Calculated properties

Calculations on C<sub>4</sub>H<sub>9</sub>N<sub>5</sub> (C2/c, No. 15) (biaxially strained by -1% in the (001) plane) with rVV10 yield a mean electron effective mass of 3.94 m_e.
Calculations on Ag<sub>3</sub>NbSe<sub>2</sub>Te<sub>2</sub> (Fmm2, No. 42) with TM yield a mean electron effective mass of 0.67 m_e.
Calculations on PbCd<sub>4</sub>S<sub>5</sub> (Imm2, No. 44) with mTASK yield a mean electron effective mass of 0.51 m_e.
Calculations on CsClF (I4/mmm, No. 139) with BEEF-vdW yield a mean electron effective mass of 2.79 m_e.
With PBEsol, we obtain for LiTaIrAl (F-43m, No. 216) a mean electron effective mass of 0.32 m_e.
With HSE06+D3, we obtain for C<sub>4</sub>H<sub>6</sub>O<sub>2</sub>Te<sub>2</sub> (P-1, No. 2) (remark: doubtful) a mean electron effective mass of 2.95 m_e.
With rVV10, we obtain for CBr<sub>3</sub>F (Pnma, No. 62) (at 4.5 GPa) (remark: doubtful) a mean electron effective mass of 1.04 m_e.
With r²SCAN+D3(BJ), we obtain for PbZn<sub>5</sub>Se<sub>6</sub> (P3m1, No. 156) a mean electron effective mass of 0.82 m_e.